Within LDA+U, BaSrMoWO8 [I-4m2] is found to have an electron effective mass of 1.10 m_e.